Formula & Method & Remark & Result \\
\hline
RhBi/AlGaN2(0001) contact & r²SCAN & - & γ_int 1.85 J/m2 \\
P42/nmc Nb4O5(101) on Pmc21 AlInN2(110) [wurtzite (10-10)] & r2SCAN+rVV10 & this method failed a lab check: work of separation & ideal work of separation 2.11 J/m2 \\